* KW3Cl9 (P-31m, trigonal): r²SCAN+U mean phonon frequency ⟨ω⟩ for K atoms 69 cm⁻¹, mean phonon frequency ⟨ω⟩ for W atoms 127 cm⁻¹, mean phonon frequency ⟨ω⟩ for Cl atoms 203 cm⁻¹
* Al2SnO4 (Ama2, orthorhombic): r2SCAN meta-GGA mean phonon frequency ⟨ω⟩ for Al atoms 475 cm⁻¹, mean phonon frequency ⟨ω⟩ for Sn atoms 124 cm⁻¹, mean phonon frequency ⟨ω⟩ for O atoms 469 cm⁻¹